Calculated properties

Task: estimate the r2SCAN result for a 2D slab of Mo2Se4Te2Zr (remark: doubtful).
Answer: WF 4.91 eV

Task: estimate the PBEsol result for vanadium on the Nb site in MnNbPd2 (#123) (1 out of 8) (remark: doubtful).
Answer: density of electronic states g(E) within roughly 0.4 eV on either side of the Fermi level 0.532 states/eV per atom, near-EF spin polarization -69.45 %, M_tot per cell 14.78 Bohr magnetons and max. atomic spin moment ms 2.832 Bohr magnetons